First-principles data

r²SCAN+U gives the (001) surface of NiGa2O4 (space group Imma) (ending in half a plane of Ga2O4 over Ga, from the bulk band edges) an ionization potential of 8.2 eV. r2SCAN meta-GGA gives a ZrBi(001) slab (space group #63) (Bi-terminated, with Zr beneath) a surface energy of 1.0 J/m2.